Computed values

Q: What does GGA-PBEsol give for AsAlNSb in P3m1?
A: The power reflection coefficient at 589 nm is 43.57 %, the 589 nm extinction coefficient is 2.303, the index of refraction at 193 nm is 1.148 and the 193 nm extinction coefficient is 2.265.

Q: What does r²SCAN give for BeAu₂F₄ in I-42m, no. 121 (at the lattice parameters of BeAg₂F₄)?
A: The power reflection coefficient at 589 nm is 11.89 %, the index of refraction at 589 nm is 2.029, the 589 nm extinction coefficient is 0.194, the index of refraction at 193 nm is 1.692 and the 193 nm extinction coefficient is 0.466.

Task: estimate the r²SCAN result for Li₈Zn in I4/mmm, no. 139.
Answer: power reflection coefficient at 589 nm 90.89 %, index of refraction at 589 nm 0.282, 589 nm extinction coefficient 3.276, index of refraction at 193 nm 0.426 and 193 nm extinction coefficient 0.965

Q: What does GGA-PBEsol give for InSbP₂O₈ in C2/m, no. 12?
A: The power reflection coefficient at 589 nm is 15.37 %, the index of refraction at 589 nm is 2.254, the 589 nm extinction coefficient is 0.254, the index of refraction at 193 nm is 1.621 and the 193 nm extinction coefficient is 0.855.